First-principles data

A surface Ta atom (bonded to 5 N, and to F of the adsorbate; 0.5 Å below the adsorbate-free surface's top heavy atom) beside reacted CF3 (split into CF2 (on Ta) and F (on Ta)) on bare cubic TaN(100), distorted (coverage 0.65 per nm²) was studied in r²SCAN ΔSCF on r²SCAN+rVV10 geometries (remark: its lab check passed, but had no case like this; the thin slab distorts; the surface is metastable, as it has a lower form; the slab is probably too thin, so it may be 0.4 eV off; its calibration, in a metal, may not carry over; other products may be lower), where its Ta 4f7/2 binding energy (referenced to the Fermi level, calibrated to one measured line) equals 24.35 eV.
A surface Ta atom (bonded to 10 Ta, and to Ta of the adsorbate; 0.3 Å below the adsorbate-free surface's top heavy atom) beside the adsorbed product of the step TaCl5 → TaCl4* + Cl* on pristine Ta(110) (coverage 0.81 per nm²) was studied in r²SCAN ΔSCF on r²SCAN+rVV10 geometries (remark: its lab check passed, but had no case like this; the product may have lower forms), where its Ta 4f7/2 binding energy (referenced to the Fermi level, calibrated to one measured line) equals 21.35 eV, its Ta 4f7/2 binding energy shift relative to the substrate peak equals -0.21 eV, its initial-state contribution to the substrate-referenced tantalum 4f7/2 binding-energy shift equals -0.30 eV and its final-state relaxation term in BE(Ta 4f7/2) − BE(substrate Ta 4f7/2) equals 0.09 eV.